Calculated properties

We ran harmonic transition-state theory on optB88-vdW//rev-vdW-DF2 on RuCl2(CO)2* dissociation into RuCl2(CO)* and CO* on O-precovered Ru(0001) (9.8 O/nm²) (1.02 nm² cell) (remark: the same calculation in rev-vdW-DF2 missed its lab check on clean surfaces' barriers; the layer rearranges into a higher form than its reference, and a lower one may exist; the barrier may be too high, as the path starts above the reactants' lowest state) and found that its log10(k_rev/s⁻¹) at 300 °C, per site at unit coverages is 2.0. We ran r2SCAN meta-GGA on Ta diffusion along the Σ9 (221)[1-10] symmetric tilt grain boundary in fcc Cu (remark: this method missed its lab check) and found that its Ta–V pair migration energy along [1-10] (Cu sites) is 1.08 eV and its Ta–V pair migration energy along [11-4] (Cu sites) is 1.30 eV. When an O atom (bonded to 1 Ga and 2 Zn at 1.81 to 1.92 Å) (the higher in coupling of 2 such) in InGaZnO4 (amorphous, low density, 4.75 g/cm³) (defect-free, melt-quenched sample 4) is calculated with HSE06 on r2SCAN geometries (remark: such values missed their lab check; a learned potential made the glass), the ¹⁷O quadrupolar coupling constant C_Q is 4.99 MHz. We ran r2SCAN meta-GGA on titanium incorporated on the hafnium sublattice in monoclinic HfO2 (charge state q = 0) and found that its on-site IFC of Ti (softest axis) is 17.4 eV/Å², its middle eigenvalue of the on-site force-constant matrix of Ti is 19.1 eV/Å² and its on-site IFC of Ti (stiffest axis) is 20.6 eV/Å². When adsorbed H2 on CH3-terminated amorphous SiO2, with 4.1 CH3 per nm² bonded to surface Si (molecular adsorption, coverage 0.69 nm⁻²) is calculated with r2SCAN+rVV10 (remark: one small patch, and a learned potential made the glass), the Bader charge on the adsorbate (net, positive for electron loss) is 0.00 e and the adsorption-induced vacuum level shift is 0.01 eV. When the first transition state (TS1) for OH⁻ attack on SiH2(GeH3)-GeH3 (a cluster representing SiGe) leading to Si–Ge bond rupture in water (3 further explicit waters, etchant at 1 mol/L, associative path; at this point: Si-O forms) is calculated with B3LYP-D4/C-PCM, the Si-Ge bond distance (bond to the leaving group) is 2.386 angstrom, the absolute value of the imaginary frequency is 126 cm-1, the Si···O distance for the bond being formed is 2.336 angstrom and the angle between the forming bond and the leaving-group bond is 82 degrees. When a Si dangling bond (backed by one Ge, one O and one Si) near the interface of SiO2 on Si0.5Ge0.5(001) strained to Si (0.7 Å into the Si0.5Ge0.5 from interface 2, total charge +1, reaction: among the atoms of Si-H + H on an anion, a step that breaks O-H and forms H-H) is calculated with HISS (remark: one path at one site in one model; a more direct path may be much lower; the H2 is bound to the site; the same calculation in HSE06 missed its lab check), the transition-state energy relative to an isolated neutral dangling bond, gas-phase H2 and a hole at the valence-band maximum of Si0.5Ge0.5 is 0.37 eV. When SiH2Me2 adsorbed on hydroxylated α-Al2O3(0001), with 15.3 bridging OH per nm² (molecular adsorption, coverage 0.73 nm⁻²) is calculated with r2SCAN+rVV10, the surface deformation energy is 0.01 eV, the adsorbate distortion energy is 0.01 eV, the interaction energy of the deformed adsorbate and surface is -0.43 eV and the change in nonlocal dispersion energy on adsorption is -0.24 eV. We ran r2SCAN+rVV10 on pseudomorphic Pd on Mo(100) and found that its misfit strain εm of the film, referenced to its own fcc (100) (tensile positive) is 14.3 % and its pseudomorphic biaxial strain against a bcc (100) layer at unchanged atomic volume (positive if stretched) is 1.8 %. We ran r2SCAN+rVV10 on an individual Pd atom on the (110) surface of Mo and found that its adatom–Mo bond length (shortest) at the most stable site is 2.55 angstrom, its adatom z coordinate at its ground-state site, with the clean surface's topmost atom at z = 0 is 1.95 angstrom, its Bader partial charge at the energetically preferred site is -0.56 e and its magnitude of the adatom's Hirshfeld magnetic moment (spin only) at the lowest-energy site is 0.00 μB. We ran r2SCAN on r2SCAN+rVV10 geometries on a c-ZrO2 (110) slab in vacuum (Fm-3m, 7 cation layers) (symmetry-restricted, without adsorbates) (remark: not checked against measurements) and found that its parent bulk phase energy with the monoclinic (P21/c) bulk set to zero is 167.6 meV per cation. We ran harmonic transition-state theory on optB88-vdW//rev-vdW-DF2 on the reaction Ir(MeCp)(cod)* → Ir(cyclo[CCH2CH2CHCHCH2CH2CH])(MeCp)* + H* on Ir(111) precovered with 5.6 NH per nm² (1.61 nm² cell, cod: 1,5-cyclooctadiene) (remark: the same calculation in rev-vdW-DF2 missed its lab check on clean surfaces' barriers; the layer has a lower arrangement that the search missed; the search may have missed a lower arrangement of the layer; may be too fast, as any rise to the separated fragments isn't counted) and found that its log10 kf(200 °C) in s⁻¹ is 1.7, its log10 kf(300 °C) in s⁻¹ is 3.7 and its log10 kf(400 °C) in s⁻¹ is 5.1.